Calculated properties

MACE-MPA-0 (machine-learned potential) run on trigonal Ca2DyO3 (P-3m1, trigonal) finished: G_Hill = 69.58 GPa, VRH Young's modulus = 171.4 GPa, elastic constant C11 = 190.1 GPa, elastic constant C12 = 48.37 GPa, elastic constant C13 = 63.65 GPa, elastic constant C33 = 233.5 GPa
r2SCAN meta-GGA run on RbMgCl3 (Pm-3m), +1% biaxial strain in the (110) plane, other dimensions held finished: E(ε) − E(0) = 1.330 meV atom⁻¹, average in-plane normal stress (+ tensile, − compressive) = 0.825 GPa
DFT (PBEsol) run on monoclinic Pb2Cd2SeSTe2 (Pm, monoclinic) finished: formation energy from the elements = -0.40 eV per atom
DFT (PBEsol) run on tetragonal InSn (P4/mmm, tetragonal) finished: formation energy from the elements = 0.01 eV per atom
DFT (PBEsol) run on RbCN (Pmmn) finished: static dielectric constant ε_0 = 4.9
PBEsol+DMFT run on Ag2MnInO4 (C2/m) finished: calculated bandgap = 0.91 eV
r2SCAN meta-GGA run on Sc3Pt2Ga (P4/mmm) finished: mean atomic volume = 18.0 Å3/atom
r2SCAN meta-GGA run on KHBr2 (I4/mcm) finished: formation energy from the elements = -1.24 eV per atom
HSE06 hybrid DFT run on tetragonal SrCa2Cd (P4mm, tetragonal) (remark: doubtful: it includes the strain energy of another functional's geometry) finished: formation energy from the elements = -0.15 eV per atom
WC run on HfTiSn2C4 (P3m1), -3% biaxial strain in the (11-20) plane, other dimensions held finished: calculated bandgap = 1.06 eV
r2SCAN meta-GGA run on Ca8ZnAg3 (P422) finished: mass density = 3.163 g/cm3, mean NN distance = 3.213 Å, unit cell dimension a = 7.478 Å, unit cell dimension c = 6.661 Å, mean separation ⟨d⟩ between silver and its 10 closest neighbors = 3.246 Å, mean separation ⟨d⟩ between zinc and its 10 closest neighbors = 3.233 Å
mBEEF run on hexagonal Ru5Ni (P-6m2, hexagonal), ε_[1-100] = +3.6%, uniaxial finished: DOS within ~0.2 eV of E_F = 0.870 states/eV per atom, E(ε) − E(0) = 21.34 meV atom⁻¹, uniaxial stress (tension positive) = 15.20 GPa
DFT (PBEsol) run on cubic AgSnSb (F-43m, cubic), ε_[001] = +2.25%, uniaxial finished: mean atomic volume = 25.6 Å3/atom
PET-OMat-S (machine-learned potential) run on In3Al3P5Bi (Cm) (remark: without LO-TO splitting) finished: ω_max(Γ) = 419 cm-1
r2SCAN meta-GGA run on trigonal Ba3CaFe2O9 (P-3m1, trigonal) finished: mean atomic volume = 13.1 Å3/atom
PET-OMAD-S (machine-learned potential) run on LaAgPt2In2 (Cccm) finished: bulk modulus K = 114 GPa